Calculated properties

[PET-OMat-S (machine-learned potential)] WMoO6 (P4/mmm): shear modulus (Hill average) = 122.2 GPa, Young's modulus (Hill average) = 306.0 GPa, elastic constant C11 = 372.7 GPa, elastic constant C12 = 217.8 GPa, elastic constant C13 = 30.57 GPa, elastic constant C33 = 549.9 GPa
[r2SCAN] ordered In0.4Ga0.6Sb (R3m): volume = 31.4 Å³ per atom
[PBEsol] TiNbN2 (Imma): density of states within about 0.4 eV of the Fermi level = 0.422 states/eV per atom
[PBE] LaCo4Ni6Ge2 (P4/nmm): net magnetic moment = 0.53 μB per atom
[PBEsol] WReSe4, atomically thin sheet: mean distance to the nearest neighbour = 2.508 Å, height between the outermost atoms = 3.613 Å, lattice constant a = 3.192 Å, lattice constant b = 5.709 Å, mean distance from the Re site to its 6 nearest neighbours = 2.515 Å
[PET-OMat-S (machine-learned potential)] Au4In3Sn (Pmm2): volume = 22.0 Å³ per atom
[LDA] Mo3ZrN2 (Amm2), at 15 GPa: density of states within about 0.2 eV of the Fermi level = 0.598 states/eV per atom
[PBE] ordered Ba0.5Sr0.5Sb2O6 (P2/m): volume = 15.8 Å³ per atom
[SCAN] RbLi2Sb (Fm-3m): mean electron effective mass = 0.42 electron masses
[PBE] SnSi4Ge5 (R3m), -2% biaxial strain in the (0001) plane: calculated band gap = 0.00 eV
[LDA] ordered Si0.25Ge0.75 (P3m1), -0.75% biaxial strain in the (0001) plane: lattice constant a = 3.892 Å, lattice constant c = 12.90 Å, density = 4.827 g/cm³, mean distance to the nearest neighbour = 2.385 Å, shortest distance from Ge to its first shell of neighbours = 2.370 Å, longest distance from Ge to its first shell of neighbours = 2.439 Å
[PET-OMat-S (machine-learned potential)] ordered RbIn0.5Ga0.5Se2 (I-42m): shear modulus (Hill average) = 9.90 GPa, Young's modulus (Hill average) = 25.28 GPa, elastic constant C11 = 31.41 GPa, elastic constant C12 = 10.38 GPa, elastic constant C13 = 6.26 GPa, elastic constant C33 = 68.43 GPa